reaction MoCl₅(g) + 5/2 H₂O(g) → Mo(s) + 5/4 O₂(g) + 5 HCl(g), per Mo atom deposited by CCSD(T) with measured sublimation enthalpies => enthalpy of reaction at 298 K 5.36 eV